Computed values

We ran HSE06 hybrid DFT on ZnNi4O8 in R-3m and found that its maximum on-site magnetic moment is 1.70 μ_B, its magnetisation μ$_{0M}$ is 0.00 T and its magnetic energy difference ΔE = E$_{other}$ − E$_{FM}$ (lowest-energy other order) is -8 meV per magnetic atom. When triclinic copper metavanadate in P$\bar{1}$ is calculated with r2SCAN meta-GGA, the density is 3.51 g cm⁻³, the energy relative to competing phases is 22 meV atom⁻¹ and the crystal binding energy relative to isolated atoms is 5.47 eV/atom. When hexagonal HfNb$_{2}$AlC$_{2}$ in P6$_{3}$/mmc is calculated with r2SCAN meta-GGA, the volume is 14 Å³/atom. When tetragonal MnCu$_{3}$As$_{2}$ in P4mm is calculated with r2SCAN meta-GGA, the formation energy per atom is -0.1 eV/atom. When hexagonal KReN$_{2}$ in P6$_{3}$/mmc is calculated with HSE06 hybrid DFT, the computed E$_{g}$ is 0.3 eV. We ran r2SCAN meta-GGA on orthorhombic NaWO$_{3}$ in Pnma and found that its density is 7.38 g cm⁻³, its energy relative to competing phases is 0 meV atom⁻¹, its crystal binding energy relative to isolated atoms is 5.81 eV/atom and its N(E$_{F}$) is 0.21 per eV per atom. When cubic TiReCo$_{2}$ in Fm$\bar{3}$m is calculated with r2SCAN meta-GGA, the maximum on-site magnetic moment is 1.80 μ_B, the magnetisation μ$_{0M}$ is 0.98 T, the Fermi-level spin polarization magnitude is 25 % and the magnetic energy difference ΔE = E$_{other}$ − E$_{FM}$ (lowest-energy other order) is 64 meV per magnetic atom. We ran r²SCAN+rVV10 on tetragonal Sr$_{2}$La$_{5}$O$_{3}$N$_{4}$ in I4/mmm and found that its density is 6.47 g cm⁻³, its energy relative to competing phases is 27 meV atom⁻¹, its crystal binding energy relative to isolated atoms is 6.01 eV/atom and its N(E$_{F}$) is 0.16 per eV per atom. When cubic Rb$_{4}$Ge$_{12}$Si$_{11}$ in Pm$\bar{3}$n is calculated with r²SCAN+rVV10, the net magnetic moment μ is 0.0 μB/atom. When the (110) orthorhombic Hf$_{3}$Ge$_{2}$As$_{4}$ surface in Pnma is calculated with r²SCAN+rVV10, the specific surface energy is 1.4 J/m². We ran r2SCAN meta-GGA on the (116) tetragonal Y$_{3}$Ni$_{8}$Ge$_{8}$ surface in I4/mmm (spin-restricted) and found that its work function φ is 4.3 eV. We ran r²SCAN+rVV10 on monoclinic Na$_{3}$InGa$_{2}$O$_{6}$ in C2/m and found that its volume is 11 Å³/atom. When the (110) surface of BaIrSb2 in Cmcm is calculated with r²SCAN+rVV10, the specific surface energy is 0.9 J/m². When rhombohedral Pb$_{4}$Ho$_{3}$InO$_{14}$ in R$\bar{3}$m is calculated with r2SCAN meta-GGA (remark: 4f moments left out), the net magnetic moment μ is 0.0 μB/atom. We ran r2SCAN meta-GGA on the (010) surface of ScNb2Al3 in Cmmm and found that its specific surface energy is 1.5 J/m². When tetragonal Y$_{2}$BiO$_{2}$ in I4/mmm is calculated with r2SCAN meta-GGA, the compression modulus is 76 GPa. When orthorhombic BaY$_{3}$Si$_{4}$ in Pmmn is calculated with r2SCAN meta-GGA, the formation energy per atom is -0.8 eV/atom. When the (401) monoclinic LiB$_{4}$N$_{4}$ surface in C2/m is calculated with r²SCAN+rVV10, the work function φ is 2.7 eV. When tetragonal MgZnTe$_{2}$ in I$\bar{4}$2d is calculated with r2SCAN meta-GGA, the r2SCAN electronic dielectric constant is 6.21. We ran r²SCAN+rVV10 on Zn2SeS in P-4m2 and found that its compression modulus is 74 GPa. We ran r2SCAN meta-GGA on orthorhombic Y$_{2}$AlSi$_{2}$ in Immm and found that its shear modulus μ is 63 GPa and its modulus of elasticity is 155 GPa. When cubic CsIr$_{2}$O$_{6}$ in Fd$\bar{3}$m is calculated with r2SCAN meta-GGA, the volume is 14 Å³/atom. We ran r²SCAN+rVV10 on the (111) surface of CdSc2S4 in Fd-3m and found that its specific surface energy is 1.0 J/m². We ran r²SCAN+rVV10 on hexagonal Pb$_{2}$Sc$_{7}$N$_{6}$ in P6$_{3}$/mmc and found that its formation energy per atom is -1.8 eV/atom.